Computed values

Ta2AlC MAX phase (P63/mmc) | DFT (r2SCAN) | ΔH_f: -0.59 eV per atom